Computed values

r2SCAN+rVV10 predicts that C10H22MgN4O16P4 in P-1 has a shortest Mg–O bond length of 2.02 Å.

DFT-r2SCAN gives intermetallic CaSn₅ in Cmmm a closest Sn–Sn contact distance of 3.01 Å and a shortest Ca–Sn bond length of 3.26 Å.

r2SCAN+U predicts that ZnCoP₂O₇ in P-1 has a shortest P–O bond length of 1.49 Å, a shortest Zn–O bond length of 2.03 Å and a shortest Co–O bond length of 2.04 Å.

r2SCAN+rVV10 predicts that FrLiTe (francium lithium telluride) in P4/nmm has a shortest Li–Te bond length of 2.90 Å and a shortest Fr–Li bond length of 3.86 Å.

DFT-r2SCAN predicts that Cr₅Se₈ (chromium selenide) in P-3m1 has a shortest Cr–Se bond length of 2.49 Å.

r2SCAN+rVV10 predicts that Ba2HfSe3S in Immm has a shortest Hf–S bond length of 2.47 Å, a shortest Hf–Se bond length of 2.57 Å and a shortest Ba–Se bond length of 3.20 Å.

DFT-r2SCAN predicts that intermetallic CoNiPd₄ in Cmmm has a shortest Co–Pd bond length of 2.60 Å and a shortest Ni–Pd bond length of 2.60 Å.

r2SCAN+rVV10 gives BiAuS₂ (bismuth gold sulfide) in Cm a shortest Au–S bond length of 2.32 Å and a shortest Bi–S bond length of 2.63 Å.

DFT-r2SCAN predicts that Nb6Mo3Rh in P21/m has a shortest Nb–Mo bond length of 2.74 Å, a closest Nb–Nb contact distance of 2.77 Å and a shortest Nb–Rh bond length of 2.77 Å.

r2SCAN+U gives YFe3(BO3)4 in P3121 a shortest B–O bond length of 1.36 Å, a shortest Fe–O bond length of 1.97 Å and a shortest Y–O bond length of 2.32 Å.

r2SCAN+rVV10 predicts that C₁₄H₂₂CoN₄O₁₂ in P-1 has a shortest H–O bond length of 0.97 Å, a shortest N–H bond length of 1.04 Å, a shortest H–C bond length of 1.09 Å, a shortest C–O bond length of 1.24 Å, a shortest N–C bond length of 1.33 Å and a shortest Co–O bond length of 2.02 Å.

r2SCAN+U+rVV10 predicts that Cd₃CoCl₈ (cadmium cobalt chloride) in R-3m has a shortest Co–Cl bond length of 2.48 Å and a shortest Cd–Cl bond length of 2.61 Å.

DFT-r2SCAN gives Bi2MoO6 in P42/mnm a shortest Mo–O bond length of 1.92 Å and a shortest Bi–O bond length of 2.28 Å.

DFT-r2SCAN gives intermetallic Mn₆RuPt in P4/mmm a closest Mn–Mn contact distance of 2.70 Å, a shortest Mn–Pt bond length of 2.70 Å and a shortest Mn–Ru bond length of 2.70 Å.

DFT-r2SCAN gives intermetallic VIr₄Ga₃ in I4/mmm a shortest Ir–Ga bond length of 2.62 Å and a shortest V–Ir bond length of 2.62 Å.

DFT-r2SCAN predicts that intermetallic Ca₃Ga₂ in Immm has a closest Ga–Ga contact distance of 2.51 Å and a shortest Ca–Ga bond length of 3.18 Å.